Computed values

HISS predicts that interstitial C in monoclinic ZrO2 in P21/c (net spin 1 μB at charge -3 and 0 μB at charge -4, in a metastable form at charge -3) (remark: one charge is never the lowest (negative U); the same atoms are lower as another defect; such barriers missed their lab check, and real ones can be far lower) has a classical capture barrier from the configuration-coordinate curves (electron capture at charge -3) of 0.11 eV and a Marcus capture barrier (electron capture at charge -3) of 0.05 eV. RPBE//r2SCAN+rVV10 gives the etch step (*Si)3Si(OCH3) + H2O(g) → (*Si)2Si(OCH3)(OH) + *SiH (H2O breaking the Si-Si back bond) on Si(111), with one H on each top Si atom (1.15 nm² cell) (remark: r2SCAN+rVV10 missed its lab check on barriers) an activation barrier (from the adsorbed state) of 2.15 eV, a transition-state energy (relative to the separated reactants) of 2.12 eV and a reverse barrier of 1.58 eV. r2SCAN+rVV10 predicts that the etch step (*Ge)(*Si)GeCl2 + Cl(g) → (*Ge)GeCl3 + *Si• (Cl• breaking the Ge-Si back bond, from the Ge side; once the site has reacted with 1 Cl2) on Si0.5Ge0.5(100)-(2×1), with one Cl on each dimer atom (at a site where one Ge atom starts bonded to Cl at 2.18, Cl at 2.27, Si at 2.44, Ge at 2.53 Å, 1.22 nm² cell) (remark: includes the strain of a crowded layer; one random arrangement of the alloy; the saddle may be that of another motion) has a zero-point correction to the activation barrier (from the adsorbed state) of 0.00 eV. DFT (PBEsol) predicts that the band of the symmetric Pt-C stretch of CH3 bonded to Pt (one mode per cell) at the reacting site after the step Pt(MeCp)Me3 → C9H15Pt* + H* (Pt(MeCp)Me3 dissociates at a C-H bond of the ring's methyl) on pristine Ir(111) slab (1.0 nm² cell) (remark: such values missed their lab check in r2SCAN+rVV10; the product may have lower forms) has a harmonic wavenumber of 565 cm-1. r2SCAN-D4 on a saddle from the learned potential OrbMol-v2 predicts that the gas-phase oxidative addition Ir(C2H4)Cp + Cl2 → Ir(C2H4)CpCl2 (remark: not checked against measurements; DFT didn't confirm this saddle) has a transition-state electronic energy relative to the separated reactants (singlet path) of -161.0 kJ/mol. harmonic transition-state theory on optB88-vdW//rev-vdW-DF2 gives the reaction CH2CHCH2* → CH2CHCH* + H* on Si-terminated MnP-type RhSi(011) (axes b < a < c) precovered with 10.1 Si per nm² (1.58 nm² cell) (remark: the same calculation in rev-vdW-DF2 missed its lab check on clean surfaces' barriers; the surface itself rearranges; an adsorbed state may be short-lived; the search may have missed a lower arrangement of the layer) a log10 of the forward rate constant in s⁻¹ (200 °C) of -3.9, a log10 of the forward rate constant in s⁻¹ (300 °C) of -0.8 and a log10 of the forward rate constant in s⁻¹ (400 °C) of 1.3. HSE06 hybrid DFT gives the N(O)-F(O) complex in theta-Al2O3 (charge +1, spin 1/2, on the O site with 3 Al at a mean 1.83 Å and the O site with 3 Al at a mean 1.79 Å, about C1 symmetry, nucleus: Al with 3 O at 1.75 to 1.79 Å and 1 N at 1.84 Å, 1.84 Å from the atom with the most spin) a quadrupole coupling eQVzz/h of ²⁷Al of 5.23 MHz, a field-gradient asymmetry η of 0.39, a net spin on the atom (in its Voronoi cell) of 0.003 electrons, a net s spin on the atom (in its PAW sphere) of -0.004 electrons, a net p spin on the atom (in its PAW sphere) of -0.004 electrons and a net d spin on the atom (in its PAW sphere) of 0.004 electrons. transition-state theory on PBEsol with r2SCAN+rVV10's prefactor predicts that a single Sb adatom at a close-packed step of Cu(100) (remark: the same calculation in r2SCAN+rVV10 missed its lab check on barriers) has a rate per path of hopping on the terrace (25 °C) of 5.6 s⁻¹, a rate per path of hopping on the terrace (100 °C) of 1200 s⁻¹, a rate per path of hopping on the terrace (250 °C) of 570000 s⁻¹ and a rate per path of hopping on the terrace (400 °C) of 1.7e+07 s⁻¹. binary-encounter-Bethe (BEB) theory on G0W0 levels//ωB97X-D3(BJ) predicts that gaseous IrCp(C2Me2) (name: (2-butyne)(cyclopentadienyl)iridium) (remark: not checked against measurements) has a total electron-impact ionization cross section at 8 eV of 0.0753 Å², a total electron-impact ionization cross section at 10 eV of 1.73 Å², a total electron-impact ionization cross section at 12 eV of 3.88 Å², a total electron-impact ionization cross section at 15 eV of 7.47 Å², a total electron-impact ionization cross section at 20 eV of 14.3 Å² and a total electron-impact ionization cross section at 30 eV of 23.4 Å². r2SCAN on HSE06 geometries predicts that Hf on Ga's site next to Mg on Ga's site in beta-Ga2O3 in C2/m (charge +1, spin 1/2, on the Ga site with 6 O at a mean 2.00 Å and the Ga site with 6 O at a mean 2.00 Å, about C1 symmetry) has a net spin on all the Ga atoms of -0.02 electrons, a net spin on all the Hf atoms of 0.00 electrons, a net spin on all the Mg atoms of 0.00 electrons and a net spin on all the O atoms of 1.02 electrons. LAK on r2SCAN geometries gives an In atom (neighbours O at 2.07, 2.07, 2.11, 2.12 and 2.42 Å; nearest metal Ga at 3.16 Å; 4.35 Å from the defect) at an O vacancy with one H 2.4 Å away (charge 0; as H on metal; the missing O was bonded to 2 In and 1 Ga; the metals nearest to the vacant site are Ga at 1.7 Å, In at 2.0 Å, In at 2.6 Å, In at 3.1 Å and Ga at 3.5 Å) in indium gallium oxide (amorphous, 1 In per 2 Ga) (remark: not checked against measurements; a learned potential made the glass; the isotropic part lacks core polarization; this form is never the stable one in HSE06) an isotropic ¹¹⁵In hyperfine coupling of 67.9 MHz, a principal ¹¹⁵In hyperfine value (smallest in size) of 66.0 MHz, a principal ¹¹⁵In hyperfine value (middle in size) of 66.3 MHz and a principal ¹¹⁵In hyperfine value (largest in size) of 71.5 MHz. binary-encounter-Bethe (BEB) theory on G0W0 levels//ωB97X-D3(BJ) predicts that gaseous PtS (name: platinum monosulfide) (remark: not checked against measurements) has a peak total electron-impact ionization cross section of 11.3 Å² and an electron energy at the peak of the ionization cross section of 66 eV.